Simulation summary

## GdCuGe24Si32P5H in P1
HSEsol results
formation energy per atom: 0.00 eV atom⁻¹

## trigonal Rh₃Ni₆Sb₇Te₅ in No. 157
r²SCAN results
formation energy per atom: -0.32 eV atom⁻¹

## hexagonal PtMo₂N in No. 194
r²SCAN results
modulus of rigidity (G): 102 GPa
modulus of elasticity: 274 GPa

## cubic BiK₃O₃ in No. 217
r²SCAN results
modulus of rigidity (G): 16 GPa
modulus of elasticity: 40 GPa

## Hg4Cd5ZnTe2S8 in C2
r²SCAN results
clamped-ion permittivity ε∞ computed with the r2SCAN functional: 7.70

## tetragonal MoW₄ (103) surface in No. 139
r²SCAN results
work function Φ: 4.21 eV

## orthorhombic AlV₁₅B₁₆ in No. 25
r²SCAN results
crystallographic density Dx: 5.56 g/cm3
formation energy ΔEcp relative to the most competing phases: 31 meV/atom
cohesive energy (E_coh): 6.25 eV atom⁻¹
total density of states (TDOS) at EF: 0.24 per eV per atom

## trigonal Al₃Ga₄Zn₂Ni₉ in No. 157, slab: large
r²SCAN results
hydrogen adsorption energy calculated with the r²SCAN functional: -0.52 eV
ΔE_CH₃* (r2SCAN): 0.65 eV
atomic hydrogen adsorption energy minus CH₃ adsorption energy from the r²SCAN meta-GGA: -1.17 eV